Calculated properties

[PBE0-D3(BJ)/SMD//B3LYP-D4] Si-O bond breaking (Ti silicate cluster: Si(OH)3-OTi(OH)3, attacking species: H2O, assisting species: H3PO4, solvent: water), 3 further explicit waters, etchant at 1 mol/L, associative path (remark: this method missed its lab check; the metal has fewer neighbors than in many solids, so may react far more easily than its film; the metal may hold too few waters; forms with a further bridge, which can be much lower, were left out): Gibbs energy of activation at 25 °C taken as the largest increase from the reactants or any preceding minimum = 79.1 kJ/mol, log₁₀(k_TST/s⁻¹) per bond (25 °C, [etchant] = 1 M) = -1.1